First-principles data

Within rev-vdW-DF2//r2SCAN+rVV10, the etch reaction GaF3(s) + HCl(g) → GaF2Cl(g) + HF(g) of bulk GaF3 (R-3c) (remark: only r2SCAN+rVV10 has a lab check's verdict) is found to have a total reaction energy per atom removed of 1.81 eV.

The reaction Hf* + 4 F* + 3 H2(g) → Hf vacancy + HfH3F(g) + 3 HF(g) at a top Hf atom (originally bonded to 6 F) on amorphous-state HfF$_4$ (1.39 nm² supercell) was studied in ωB97M-V//r2SCAN+rVV10 (remark: r2SCAN+rVV10 missed its lab check on which materials etch; one site of one small amorphous model), where its total reaction energy per atom removed equals 9.59 eV.

Within rev-vdW-DF2//r2SCAN+rVV10, the reaction Al* + 3 F* + H(Me2amd)(g) → Al vacancy + AlF2(Me2amd)(g) + HF(g) (Me2amd = N,N'-dimethylacetamidinate) at a top Al atom (originally bonded to 3 F and 3 O) on fluorinated α-Al2O3(0001), with 10.2 F per nm² (in a rebuilt form of the surface, 1.37 nm² cell) (remark: r2SCAN+rVV10 missed its lab check on which materials etch; the starting site has a lower form; the surface has many rebuilt forms, and lower ones may exist) is found to have a total reaction energy per atom removed of 3.67 eV.

Within RPBE//r2SCAN+rVV10, the reaction Zr* + 4 F* + 4 Zn(C2H5)2(g) → Zr vacancy + Zr(C2H5)4(g) + 4 ZnF(C2H5)(g) at a top Zr atom (originally bonded to 6 F) on β-ZrF4(100) (1.54 nm² cell) (remark: r2SCAN+rVV10 missed its lab check on which materials etch) is found to have a total reaction energy per atom removed of 5.87 eV.